* Na4Br3F in Pm-3m: PBEsol (remark: doubtful: the cell and its end members may not have kept one structure) energy of mixing from NaF and NaBr in the Fm-3m structure 124.5 meV/atom